Computed values

Crystal	Symmetry	System	Theory	Remark	Result
Nb2Rh2TlSb	I-42d	-	r2SCAN	-	mean electron mass 0.32 m_e
CGe3Pb2	Cm	under an applied pressure of 4 GPa	r2SCAN	-	volume 22.7 Å³/atom
Mn3Ge	Pm-3m	+3% uniaxial strain along [001], other dimensions held	r2SCAN	doubtful	energy relative to the unstrained cell 6.321 meV/atom; uniaxial stress, positive in tension 5.206 GPa
GaMn2S4	Fd-3m	-	PBEsol	not the ground state	net moment 1.10 μB/atom